Calculations on O substituting for C (next to 2 Hf and 4 Ta) in cubic HfTa<sub>3</sub>C<sub>4</sub> (#221) (1/16 substitution) with r²SCAN yield a N(E) within ~0.4 eV of E<sub>F</sub> of 0.295 states/eV per atom.
With PBE, we obtain for B2 NiAl (#221) a N(E) within ~0.4 eV of E<sub>F</sub> of 0.442 states/eV per atom.
Calculations on a neutral Ti vacancy (next to 12 Co, 2 Nb and 2 Ti) in orthorhombic Ti<sub>2</sub>NbWCo<sub>8</sub> (#25) (supercell size: 24 atoms) with PBEsol yield a N(E) within ~0.4 eV of E<sub>F</sub> of 1.466 states/eV per atom, a spin polarisation of the electronic states near the Fermi level of -4.18 % and a largest local spin magnetic moment μ<sub>spin</sub> of 0.152 μB.
Calculations on neutral Nb on the Si site in trigonal NbSi<sub>2</sub> (#153) (supercell size: 27 atoms) with PBEsol yield a N(E) within ~0.4 eV of E<sub>F</sub> of 0.356 states/eV per atom.